Simulation summary

hexagonal V$_{3}$B$_{2}$P$_{2}$ (P6$_{3}$/mmc), non-spin-polarized / r2SCAN / volume per atom: 11 Å3/atom
orthorhombic CsVO$_{2}$S (Pbcm) / PBE / magnetization M: 0.0 Bohr magnetons per atom